Computed values

crystal	symmetry	case	theory	remark	result
alpha-quartz SiO2	P3221	C on Si's site next to interstitial Na, in its lowest form at each charge	DD-r²SCAN	not checked against measurements	lowest principal value of the elastic dipole (positive if it expands the crystal) (charge +1, Fermi level at the valence band top) -9.4 eV; middle principal value of the elastic dipole (positive if it expands the crystal) (charge +1, Fermi level at the valence band top) -6.8 eV; highest principal value of the elastic dipole (positive if it expands the crystal) (charge +1, Fermi level at the valence band top) 0.7 eV
c-boron arsenide	-	interstitial phosphorus atom, lowest-energy state along the hop path	PBEsol	a rival form or path lies close; not checked against measurements	lowest principal value of the elastic dipole (positive if it expands the crystal) (charge +1, Fermi level at the valence band top) 16.3 eV; middle principal value of the elastic dipole (positive if it expands the crystal) (charge +1, Fermi level at the valence band top) 17.3 eV; highest principal value of the elastic dipole (positive if it expands the crystal) (charge +1, Fermi level at the valence band top) 35.1 eV
rutile tin dioxide	No. 136	substitutional molybdenum on the tin site, ground-state structure at each charge state q	HSE06	the supercell may bias an open shell's anisotropy; not checked against measurements	lowest principal value of the elastic dipole (positive if it expands the crystal) (charge +1, Fermi level at the valence band top) -7.4 eV; middle principal value of the elastic dipole (positive if it expands the crystal) (charge +1, Fermi level at the valence band top) -4.8 eV; highest principal value of the elastic dipole (positive if it expands the crystal) (charge +1, Fermi level at the valence band top) -4.2 eV
monoclinic ZrO2	P21/c	Ta on Zr's site next to interstitial O, in its lowest form at each charge	DD-r²SCAN	not checked against measurements	lowest principal value of the elastic dipole (positive if it expands the crystal) (charge -1, Fermi level at the valence band top) -8.1 eV; middle principal value of the elastic dipole (positive if it expands the crystal) (charge -1, Fermi level at the valence band top) -5.8 eV; highest principal value of the elastic dipole (positive if it expands the crystal) (charge -1, Fermi level at the valence band top) 3.4 eV
wurtzite gallium nitride	No. 186	substitutional zinc on the gallium site paired with substitutional magnesium on the gallium site, ground-state structure at each charge state q	DD-r²SCAN	not checked against measurements	lowest principal value of the elastic dipole (positive if it expands the crystal) (charge -1, Fermi level at the valence band top) 2.0 eV; middle principal value of the elastic dipole (positive if it expands the crystal) (charge -1, Fermi level at the valence band top) 8.1 eV; highest principal value of the elastic dipole (positive if it expands the crystal) (charge -1, Fermi level at the valence band top) 10.2 eV
sphalerite zinc telluride	-	zinc monovacancy, ground-state structure at each charge state q	HSEsol	not checked against measurements	lowest principal value of the elastic dipole (positive if it expands the crystal) (charge -1, Fermi level at the valence band top) -10.2 eV; middle principal value of the elastic dipole (positive if it expands the crystal) (charge -1, Fermi level at the valence band top) -4.5 eV; highest principal value of the elastic dipole (positive if it expands the crystal) (charge -1, Fermi level at the valence band top) -4.5 eV
bixbyite yttria	-	interstitial gold atom, lowest-energy state along the hop path	PBEsol	not checked against measurements	lowest principal value of the elastic dipole (positive if it expands the crystal) (charge +1, Fermi level at the valence band top) 7.1 eV; middle principal value of the elastic dipole (positive if it expands the crystal) (charge +1, Fermi level at the valence band top) 15.7 eV; highest principal value of the elastic dipole (positive if it expands the crystal) (charge +1, Fermi level at the valence band top) 19.7 eV
rhombohedral LAO	-	interstitial manganese atom, lowest-energy state along the hop path	HSE06	rough, as the host's stress is far from linear; a rival form or path lies close; the supercell may bias an open shell's anisotropy; not checked against measurements	lowest principal value of the elastic dipole (positive if it expands the crystal) (charge +2, Fermi level at the valence band top) 14.8 eV; middle principal value of the elastic dipole (positive if it expands the crystal) (charge +2, Fermi level at the valence band top) 18.4 eV; highest principal value of the elastic dipole (positive if it expands the crystal) (charge +2, Fermi level at the valence band top) 36.6 eV
c-silicon	-	substitutional tin paired with substitutional selenium, ground-state structure at each charge state q	r2SCAN	-	lowest principal value of the elastic dipole (positive if it expands the crystal) (charge +2, Fermi level at the valence band top) 9.6 eV; middle principal value of the elastic dipole (positive if it expands the crystal) (charge +2, Fermi level at the valence band top) 10.8 eV; highest principal value of the elastic dipole (positive if it expands the crystal) (charge +2, Fermi level at the valence band top) 10.8 eV
MgO	Fm-3m	Li on Mg's site next to Na on Mg's site, in its lowest form at each charge	HSEsol	the supercell may bias an open shell's anisotropy; not checked against measurements	lowest principal value of the elastic dipole (positive if it expands the crystal) (charge 0) 2.3 eV; middle principal value of the elastic dipole (positive if it expands the crystal) (charge 0) 5.6 eV; highest principal value of the elastic dipole (positive if it expands the crystal) (charge 0) 10.7 eV
zincblende silicon carbide	-	silicon monovacancy paired with substitutional tin on the silicon site, lowest-energy state along the hop path	r2SCAN	not checked against measurements	lowest principal value of the elastic dipole (positive if it expands the crystal) (charge +1, Fermi level at the valence band top) -17.4 eV; middle principal value of the elastic dipole (positive if it expands the crystal) (charge +1, Fermi level at the valence band top) -5.6 eV; highest principal value of the elastic dipole (positive if it expands the crystal) (charge +1, Fermi level at the valence band top) 15.6 eV
baddeleyite-type hafnia	-	substitutional strontium on the hafnium site paired with substitutional sulfur on the oxygen site, ground-state structure at each charge state q	HSE06	not checked against measurements	lowest principal value of the elastic dipole (positive if it expands the crystal) (charge 0) 10.8 eV; middle principal value of the elastic dipole (positive if it expands the crystal) (charge 0) 23.9 eV; highest principal value of the elastic dipole (positive if it expands the crystal) (charge 0) 31.1 eV
wurtzite AlN	P63mc	Zr on Al's site next to interstitial N, in its lowest form at each charge	DD-r²SCAN	not checked against measurements	lowest principal value of the elastic dipole (positive if it expands the crystal) (charge +1, Fermi level at the valence band top) 21.1 eV; middle principal value of the elastic dipole (positive if it expands the crystal) (charge +1, Fermi level at the valence band top) 22.3 eV; highest principal value of the elastic dipole (positive if it expands the crystal) (charge +1, Fermi level at the valence band top) 32.5 eV
alpha-quartz GeO2	P3121	Mg on Ge's site, in its lowest form at each charge	HSE06	not checked against measurements	lowest principal value of the elastic dipole (positive if it expands the crystal) (charge -2, Fermi level at the valence band top) 0.5 eV; middle principal value of the elastic dipole (positive if it expands the crystal) (charge -2, Fermi level at the valence band top) 1.1 eV; highest principal value of the elastic dipole (positive if it expands the crystal) (charge -2, Fermi level at the valence band top) 4.4 eV
beta-gallium(III) oxide	-	substitutional sulfur on the oxygen site paired with substitutional beryllium on the gallium site, ground-state structure at each charge state q	HSE06	not checked against measurements	lowest principal value of the elastic dipole (positive if it expands the crystal) (charge +3, Fermi level at the valence band top) 1.6 eV; middle principal value of the elastic dipole (positive if it expands the crystal) (charge +3, Fermi level at the valence band top) 10.2 eV; highest principal value of the elastic dipole (positive if it expands the crystal) (charge +3, Fermi level at the valence band top) 28.6 eV
HZO	No. 7	substitutional magnesium on the hafnium site paired with substitutional lanthanum on the hafnium site, atomically ordered alloy, global-minimum geometry for each charge state q	DD-r²SCAN	not checked against measurements	lowest principal value of the elastic dipole (positive if it expands the crystal) (charge -1, Fermi level at the valence band top) 4.4 eV; middle principal value of the elastic dipole (positive if it expands the crystal) (charge -1, Fermi level at the valence band top) 23.0 eV; highest principal value of the elastic dipole (positive if it expands the crystal) (charge -1, Fermi level at the valence band top) 26.5 eV
zinc-blende ZnS	F-43m	Ni on Zn's site, in its lowest form at each charge	DD-r²SCAN	not checked against measurements	lowest principal value of the elastic dipole (positive if it expands the crystal) (charge -1, Fermi level at the valence band top) -3.5 eV; middle principal value of the elastic dipole (positive if it expands the crystal) (charge -1, Fermi level at the valence band top) -1.7 eV; highest principal value of the elastic dipole (positive if it expands the crystal) (charge -1, Fermi level at the valence band top) -1.7 eV
body-centered cubic niobium	-	interstitial helium atom, lowest-energy state along the hop path	r2SCAN	the same calculation in PBEsol missed its lab check	lowest principal value of the elastic dipole (positive if it expands the crystal) 6.8 eV; middle principal value of the elastic dipole (positive if it expands the crystal) 6.8 eV; highest principal value of the elastic dipole (positive if it expands the crystal) 8.6 eV
hexagonal La2O3	P-3m1	Sr on La's site next to Zr on La's site, in its lowest form at each charge	DD-r²SCAN	not checked against measurements	lowest principal value of the elastic dipole (positive if it expands the crystal) (charge 0) -9.4 eV; middle principal value of the elastic dipole (positive if it expands the crystal) (charge 0) -5.2 eV; highest principal value of the elastic dipole (positive if it expands the crystal) (charge 0) -3.0 eV
bixbyite indium(III) oxide	-	substitutional silver on the indium site, ground-state structure at each charge state q	r2SCAN	not checked against measurements	lowest principal value of the elastic dipole (positive if it expands the crystal) (charge 0) -3.6 eV; middle principal value of the elastic dipole (positive if it expands the crystal) (charge 0) 2.0 eV; highest principal value of the elastic dipole (positive if it expands the crystal) (charge 0) 5.0 eV
theta-Al2O3	C2/m	Hf on Al's site next to Si on Al's site, in its lowest form at each charge	DD-r²SCAN	the supercell may bias an open shell's anisotropy; not checked against measurements	lowest principal value of the elastic dipole (positive if it expands the crystal) (charge -1, Fermi level at the valence band top) 11.6 eV; middle principal value of the elastic dipole (positive if it expands the crystal) (charge -1, Fermi level at the valence band top) 17.5 eV; highest principal value of the elastic dipole (positive if it expands the crystal) (charge -1, Fermi level at the valence band top) 30.6 eV
zinc-blende CdTe	F-43m	F on Te's site, in its lowest form at each charge	HSE06	not checked against measurements	lowest principal value of the elastic dipole (positive if it expands the crystal) (charge +1, Fermi level at the valence band top) -1.5 eV; middle principal value of the elastic dipole (positive if it expands the crystal) (charge +1, Fermi level at the valence band top) 2.7 eV; highest principal value of the elastic dipole (positive if it expands the crystal) (charge +1, Fermi level at the valence band top) 3.7 eV
zincite (zinc oxide)	-	substitutional platinum on the zinc site, ground-state structure at each charge state q	HSE06	not checked against measurements	lowest principal value of the elastic dipole (positive if it expands the crystal) (charge +1, Fermi level at the valence band top) 3.3 eV; middle principal value of the elastic dipole (positive if it expands the crystal) (charge +1, Fermi level at the valence band top) 6.2 eV; highest principal value of the elastic dipole (positive if it expands the crystal) (charge +1, Fermi level at the valence band top) 15.5 eV
boron nitride	No. 216	substitutional magnesium on the boron site paired with substitutional carbon on the boron site, ground-state structure at each charge state q	DD-r²SCAN	not checked against measurements	lowest principal value of the elastic dipole (positive if it expands the crystal) (charge 0) 19.5 eV; middle principal value of the elastic dipole (positive if it expands the crystal) (charge 0) 20.8 eV; highest principal value of the elastic dipole (positive if it expands the crystal) (charge 0) 24.5 eV